First-principles data

We ran DLPNO-CCSD(T)/CBS//B3LYP-D4 plus ωB97M-V/SMD solvation on aqueous-phase Si–C scission by F⁻ in the SiF₃-CH(SiH₃)₂ cluster model of SiC or SiCO (3 additional explicit water molecules, 1 M etchant, associative mechanism) (remark: this method missed its lab check) and found that its Gibbs free energy of the reactant complex relative to the separated reactants at 25 °C is 38.9 kJ mol⁻¹, its Gibbs energy of the first transition state relative to the separated reactants (Si-F forms and Si-O forms, 25 °C) is 90.3 kJ/mol, its ΔG of the adduct intermediate with respect to the separate reactants at 25 °C is 9.8 kJ mol⁻¹, its G(TS2) − ΣG(isolated reactants) for Si–C bond breaking with H transfer at 25 °C is 111.4 kJ mol⁻¹ and its Gibbs free energy of the product complex relative to the separated reactants at 25 °C is -94.9 kJ mol⁻¹.
When the V_Nb defect in Al₃Nb (I4/mmm) (D0_22 structure) is calculated with r2SCAN + transition-state theory with r2SCAN vibrations (remark: this method missed its lab check on diffusion in compounds; a lower path may exist), the lg D of the defect itself, ⊥ c, 300 °C, D in cm² s⁻¹ is -40.5.
When YMgCu₄ (F-43m) is calculated with DFT-PBEsol (remark: not checked against measurements), the ρλ at constant λ is 12.8 ×10⁻¹⁶ Ω m².
We ran ωB97M-V//ωB97X-D3(BJ) on the gas-phase dissociation TaCl(OEt)⁺ → Ta(OEt) + Cl⁺ (remark: not checked against measurements; a ground state's spin is unsure) and found that its reaction energy for dissociation at 0 K is 11.21 eV.
We ran RPBE ΔSCF on r2SCAN+rVV10 geometries on a surface O atom (bonded to 3 Mo, and to Ga of the adsorbate; 0.1 Å above the adsorbate-free surface's top heavy atom) beside intact adsorbed GaMe3 on (110) surface of molybdenum with a 2×1 superstructure of oxygen in threefold hollows at half-monolayer coverage (adsorbate coverage of 0.89 per nm²) (remark: its lab check passed, but had no case like this; at best metastable, as a reacted form is lower) and found that its O 1s BE (vs. EF, one-point calibration to experiment) is 530.61 eV.
When the reaction SiBrCl2* → SiBrCl* + Cl* on Si-terminated Mo3Si(110) is calculated with rev-vdW-DF2, the transition-state Cl–Si bond length for the bond being broken is 3.09 Å, the transition-state imaginary-mode wavenumber with immobile slab atoms, sign dropped is 85 1/cm, the net charge on the adsorbate at the saddle point (Bader partitioning) is -0.64 e and the ZPE(TS) − ZPE(reactant state) is -0.02 eV.
When rutile TiO2 ((101) film at -0.5% biaxial strain, space group P21/c) is calculated with r2SCAN+rVV10 (remark: not checked against measurements), the E(strained) − E(stress-free) is 1.9 meV per formula unit and the average in-plane normal stress (positive in tension) is -2.1 GPa.
When a Co atom (in C7H5CoO2; bonded to 7 C) of reacted CoCp(CO)2 (inserted into a surface Si-Si bond) on Si(100)-(2×1) with two F atoms per dimer, one at each end (adsorbate coverage of 0.85 per nm²) is calculated with r2SCAN ΔSCF on r2SCAN+rVV10 geometries (remark: its lab check passed, but had no case like this; its calibration, in a metal, may not carry over; other products may be lower; less sure for a transition metal in a compound), the Co 2p3/2 core-level binding energy (CLBE, from the surface's pre-adsorption vacuum level, aligned to one measured peak) is 785.94 eV.
When a substrate-free layer, 1.18 nm thick, parallel to the (001) plane of NbAs (I4₁md) (asymmetric slab of 8 atomic layers, Nb-terminated top surface, T = 300 K, transport along the lower-conductivity in-plane <100> direction) is calculated with DFT-r2SCAN (remark: not checked against measurements; magnetic here, unlike the bulk, perhaps spuriously), the ballistic conductance per unit width G/W is 3.81 G₀/nm, the Sharvin conductance per unit area is 0.250 ×10¹⁵ S/m², the per-area ballistic conductance ratio (G/A)/(G/A)_bulk is 4.96, the fraction of bulk conductivity at the same constant scattering time is 3.86 and the relative contribution of the majority spin channel to the total ballistic conductance is 53 %.
We ran ωB97M-V//r2SCAN+rVV10 on HNMe2 adsorbed on a free monolayer of h-BN (coverage 0.74 per nm², intact) (remark: not checked against measurements) and found that its binding energy to the surface (negative if bound) is -0.37 eV.
We ran CCSD(T)//ωB97X-D3(BJ) on dissociative electron ionisation of an isolated SbCl₃(PH₃) molecule giving neutral SbCl₂(PH₃), Cl⁺ and 2 outgoing electrons (remark: not checked against measurements) and found that its thermochemical threshold at 0 K is 16.27 eV.
We ran DFT-r2SCAN on a Ga atom (with a share of the trapped electrons; neighbours O at 1.94, 1.94 and 1.96 Å; nearest metal Zn at 2.44 Å; 1.39 Å from the defect) at an O vacancy (charge 0; the missing O was bonded to 1 Ga and 2 Zn; nearest metals Ga at 1.4 Å, Zn at 1.8 Å, Zn at 1.9 Å, Ga at 2.9 Å and Ga at 3.0 Å) in a-InGaZnO₄ obtained at a quenching rate of 3 K ps⁻¹ (remark: a learned potential made the glass) and found that its defect-induced increase in the s-electron population of the atom's sphere is 0.12.
When Si randomly substituted for Al in Al (Fm-3m) (defect-to-lattice-site ratio 5.8:100) is calculated with DFT-PBEsol, the ρ_calc is 2.80 g/cm³ and the relative volume difference from the pristine crystal with the same number of sites (uncertain by 0.5 percentage points or more) is -1.0 %.
When dissociation of adsorbed Ru(cyclo[CCHCHCHCHCH]) into Ru* and cyclo[CCHCHCHCHCH]* on Ru(0001) is calculated with optB88-vdW//rev-vdW-DF2 (remark: this method puts whole depositions too far uphill), the reaction energy at infinite separation of the adsorbed species is 0.10 eV.
When L12 MgAg₃ (Pm-3m) is calculated with r2SCAN + Boltzmann transport (remark: this method missed its lab check), the electron-phonon resistivity ρe-ph at T = 295 K is 3.01 uOhm cm, the electron-phonon resistivity ρe-ph at T = 373 K is 3.84 uOhm cm and the electron-phonon resistivity ρe-ph at T = 673 K is 7.04 uOhm cm.
When the first transition state in the aqueous cleavage of the Al-O bond of [Al(OH)3-OSi(OH)3]⁻ (a cluster model of a silicate of Al) by HF with H3O⁺ (3 further explicit waters, etchant at 1 mol/L, its parts already together, a path on which the metal first binds the new group; at this point: Al-F forms) is calculated with B3LYP-D4/C-PCM, the Al-O bond distance (bond to the leaving group) is 1.727 Å, the unsigned wavenumber of the imaginary mode is 125 1/cm, the aluminum–fluorine separation along the forming bond is 2.721 Å and the forming bond–leaving group bond angle is 84 °.
When an O vacancy near the interface of amorphous Al2O3 on amorphous In3GaZn2O8 (5.2 Å into the amorphous Al2O3 from interface 2, at a site bonded to 3 Al) is calculated with TASK (remark: one site in one model; one charge is only metastable; the defect moves or rebonds away from this site; a lower structure may be missing; the same calculation in HSE06 missed its lab check), the (+2/+1) charge transition level above the a-In₃GaZn₂O₈ VBM is 4.73 eV and the (+2/0) charge transition level above the a-In₃GaZn₂O₈ VBM is 3.64 eV.
When CH₃NC(CH₃)(O)NCH₂ adsorbed on the Co(0001) surface is calculated with rev-vdW-DF2, the total net Bader charge summed over the adsorbate atoms is -1.30 e, the ΔΦ (after minus before adsorption) at one adsorbate per 0.85 nm² is -1.03 eV and the ω_max of the adsorbate (harmonic) is 3042 1/cm.
We ran r2SCAN with HSE06 band edges on the C_Si defect in zincblende GeSi and found that its single stable charge state of the dopant is 0.00 e.
We ran DFT-r2SCAN on O-vacancy defect in a sandwich of Pt(111), amorphous SiO₂ and Pt(111) (distance to the outermost electrode plane 3.8 Å, interface 1, in am-SiO₂, coordination 2 Si, sheet density 9.9×10¹³ cm⁻²) (remark: one site in one model; includes a wider rearrangement of the stack; not checked against measurements) and found that its defect formation energy for electrons exchanged with the electrode Fermi level, with respect to O₂ molecules is 5.19 eV, its O scavenging energy, site to electrode interstitial (negative if favorable) is 5.94 eV and its segregation energy of this site's O to the nearer interface (negative = segregation favored) is 3.50 eV.
When the reaction Ni* + TiF4(g) → [1 Ti in Ni's place, with 2 F adsorbed]* + NiF2(g) at a top Ni atom (originally bonded to 5 O) on bare NiO(100) (1.38 nm² cell) is calculated with ωB97M-V//r2SCAN+rVV10 (remark: not checked against measurements), the conversion energy ΔE_conv is 1.73 eV.
We ran transition-state theory on rev-vdW-DF2//r2SCAN+rVV10 on the reaction [C4H9O3P]H* + MoO2Cl2 → [C4H9O3P]MoO2Cl* + HCl at a full inhibitor layer of butylphosphonic acid (bound by BuPO3H2 + OH* → PC4H10O3* + H2O; 3.4 per nm²) on amorphous SiO₂ surface with an OH density of 4.1 nm⁻² (1.45 nm² slab cell, gas phase at 10 Pa) (remark: not checked against measurements; a chelated product may be lower; one patch of a glass that a learned potential made; the slab has a lower form; with estimated vibrations) and found that its lg(r_net / s⁻¹) per site, competing pathways excluded, T = 250 °C is 1.0, its lg(r_net / s⁻¹) per site, competing pathways excluded, T = 400 °C is 0.7 and its lg(r_net / s⁻¹) per site, competing pathways excluded, T = 550 °C is 0.5.
We ran transition-state theory on r2SCAN+rVV10 on Ru/Cu(110) (single adatom, 3% biaxial tensile strain) (remark: not checked against measurements; the adatom is metastable, as it's lower once it enters or rearranges the surface) and found that its Γ_hop per path in the second easiest direction at 25 °C is 3.3e-18 s⁻¹, its Γ_hop per path in the second easiest direction at 100 °C is 3.5e-12 s⁻¹, its Γ_hop per path in the second easiest direction at 250 °C is 2.6e-05 s⁻¹ and its Γ_hop per path in the second easiest direction at 400 °C is 0.16 s⁻¹.
When c-CeO₂(110) (fluorite, Fm-3m, free-standing slab, 8 cation layers) (1 NH₃ adsorbed on each surface per 42 Å² cell) is calculated with r2SCAN+rVV10 (remark: not checked against measurements; sensitive to the arrangement of H; the k-mesh can miss a band edge), the two-surface average ionization energy (IE) is 4.55 eV, the EA (average of both surfaces) is 2.70 eV and the calculated bandgap energy (counting any surface states) is 1.85 eV.